Q: What does transition-state theory on rev-vdW-DF2//r²SCAN+rVV10 give for H2O adsorbed on a full inhibitor layer of 2,2,6,6-tetramethyl-3,5-heptanedione (enol) (bound by Hthd → C11H19O2* + ½ H2; 1.9 per nm²) on clean Ru(0001) (1.57 nm² periodic slab, gas held at 10 Pa) (remark: r2SCAN+rVV10 missed its lab check on layers' densities and losses; the reference surface relaxed to a lower form)?
A: The log₁₀ of the equilibrium fractional surface coverage of the undissociated molecule at 250 °C, reactions excluded is -1.7.

Task: estimate the transition-state theory on HSE06-D3(BJ)//r²SCAN+rVV10 result for bis(ethylcyclopentadienyl)ruthenium adsorbed on a full inhibitor layer of aniline (bound by aniline → C6H6N* + H*; 2.7 per nm²) on bare amorphous Al2O3 (1.11 nm² cell, gas at 10 Pa) (remark: not checked against measurements; one patch of a glass that a learned potential made; with estimated vibrations).
Answer: log₁₀ of the equilibrium fractional surface coverage of the undissociated molecule at 250 °C, reactions excluded -1.3

Task: estimate the transition-state theory on r²SCAN+rVV10 result for trichloro(cyclopentadienyl)hafnium adsorbed on a full inhibitor layer of acetylacetone (enol) (bound by Hacac + OH* → C5H7O2* + H2O; 3.3 per nm²), less one molecule per cell, on amorphous HfO2 with 6.7 OH per nm² (1.19 nm² cell, gas at 10 Pa) (remark: not checked against measurements; one patch of a glass that a learned potential made; with estimated vibrations).
Answer: log₁₀ of the equilibrium fractional surface coverage of the undissociated molecule at 250 °C, reactions excluded -9.9

Q: What does transition-state theory on r²SCAN+rVV10 give for MoO2Cl2 adsorbed on a full inhibitor layer of aniline (bound by aniline + OH* → C6H6N* + H2O; 3.6 per nm²) on wz-CoO(0001) with 5.7 bridging OH nm⁻², as a model of the native oxide on cobalt (1.40 nm² periodic slab, gas held at 10 Pa) (remark: not checked against measurements; with estimated vibrations)?
A: The log₁₀ of the equilibrium fractional surface coverage of the undissociated molecule at 400 °C, reactions excluded is -0.1.

Task: estimate the transition-state theory on ωB97M-V//r²SCAN+rVV10 result for bis(1-dimethylamino-2-propoxo)nickel adsorbed on a full inhibitor layer of (dimethylamino)trimethylsilane (bound by SiMe3(NMe2) + H* → SiC3H9* + C2H7N; 2.8 per nm²), less one molecule per cell, on a-SiO2 with an OH site density of 4.1 sites/nm² (1.45 nm² periodic slab, gas held at 10 Pa) (remark: not checked against measurements; one patch of a glass that a learned potential made; the slab has a lower form; with estimated vibrations).
Answer: log₁₀ of the equilibrium fractional surface coverage of the undissociated molecule at 250 °C, reactions excluded -5.8

Q: What does transition-state theory on rev-vdW-DF2//r²SCAN+rVV10 give for tricarbonyl(1,3-cyclohexadiene)ruthenium adsorbed on a full inhibitor layer of 3-hexyne (bound by hexyne → C6H9* + ½ H2; 2.8 per nm²), less one molecule per cell, on pristine TiN(100) (1.78 nm² periodic slab, gas held at 10 Pa) (remark: not checked against measurements; with estimated vibrations)?
A: The log₁₀ of the equilibrium fractional surface coverage of the undissociated molecule at 250 °C, reactions excluded is -8.5.

Q: What does transition-state theory on rev-vdW-DF2//r²SCAN+rVV10 give for tetrakis(ethylmethylamido)hafnium adsorbed on (2×1)-O/Mo(110) with 1/2 ML of O at 3-fold sites (1.12 nm² periodic slab, gas held at 10 Pa) (remark: not checked against measurements; crowded by its periodic images)?
A: The log₁₀ of the equilibrium fractional surface coverage of the undissociated molecule at 250 °C, reactions excluded is 0.0.

Task: estimate the transition-state theory on optB88-vdW//r²SCAN+rVV10 result for tetrakis(dimethylamido)hafnium adsorbed on a full inhibitor layer of pinacolborane (bound by HBpin + H* → BC6H12O2* + H2; 1.7 per nm²), less one molecule per cell, on a-Si3N4 slab terminated by NH2 (4.3 nm⁻²) and NH (4.3 nm⁻²) (1.16 nm² periodic slab, gas held at 10 Pa) (remark: not checked against measurements; crowded by its periodic images; one patch of a glass that a learned potential made; the slab has a lower form; with estimated vibrations).
Answer: log₁₀ of the equilibrium fractional surface coverage of the undissociated molecule at 250 °C, reactions excluded -7.2

Q: What does transition-state theory on r²SCAN+rVV10 give for tetrakis(dimethylamido)hafnium adsorbed on a full inhibitor layer of butylsilane (bound by SiH3(nBu) → SiC4H11* + ½ H2; 4.7 per nm²) on clean W(110) (1.48 nm² periodic slab, gas held at 10 Pa) (remark: not checked against measurements; with estimated vibrations)?
A: The log₁₀ of the equilibrium fractional surface coverage of the undissociated molecule at 250 °C, reactions excluded is -10.1.

Task: estimate the transition-state theory on rev-vdW-DF2//r²SCAN+rVV10 result for tricarbonyl(1,3-cyclohexadiene)ruthenium adsorbed on a full inhibitor layer of pyridine (bound by pyridine → C5H4N* + ½ H2; 4.7 per nm²) on bare Cu(111) (1.48 nm² cell, gas at 10 Pa) (remark: not checked against measurements; with estimated vibrations).
Answer: log₁₀ of the equilibrium fractional surface coverage of the undissociated molecule at 250 °C, reactions excluded -11.5

Task: estimate the transition-state theory on optB88-vdW//r²SCAN+rVV10 result for H2 adsorbed on Si(100)-(2×1), with one H on each dimer atom, carrying the product of Mo(MeCp)(CO)2(NO) → Mo(MeCp)(CO)(NO)* + CO (1.18 nm² periodic slab, gas held at 10 Pa) (remark: not checked against measurements).
Answer: log₁₀ of the equilibrium fractional surface coverage of the undissociated molecule at 250 °C, reactions excluded -6.6

Task: estimate the transition-state theory on optB88-vdW//r²SCAN+rVV10 result for HfCl4 adsorbed on a full inhibitor layer of butanal (bound by butanal → C4H7O* + ½ H2; 5.4 per nm²), less one molecule per cell, on clean Pt(111) (1.67 nm² periodic slab, gas held at 10 Pa) (remark: not checked against measurements; the reference layer relaxed to a lower form; with estimated vibrations).
Answer: log₁₀ of the equilibrium fractional surface coverage of the undissociated molecule at 250 °C, reactions excluded -3.7